Computed values

DFT-HSE06 gives Sr2N2Cl (space group C2/c) a DOS within ~0.2 eV of EF of 0.131 states/eV per atom, a Hill-averaged shear modulus GH of 26.94 GPa, a Hill-averaged Young's modulus of 67.56 GPa, a Poisson's ratio νH in the Hill approximation of 0.254, a polycrystalline longitudinal sound velocity of 4.541 km s⁻¹ and a vt (polycrystal) of 2.608 km s⁻¹.

DFT (LDA) gives 1T-NbTe2 (space group P-3m1) ([1-100] axis strained uniaxially by -1.5%) a DOS within ~0.2 eV of EF of 0.684 states/eV per atom and an average band velocity magnitude at EF of 4.313 10⁵ m/s.

DFT-r2SCAN predicts that CuZn2Mg3 (space group Cmmm) (lattice parameters set to Mg3Au2Cu values) has a DOS within ~0.2 eV of EF of 0.281 states/eV per atom.

MS-PBEl gives Cu4ZrIn (space group F-43m) a DOS within ~0.2 eV of EF of 0.595 states/eV per atom.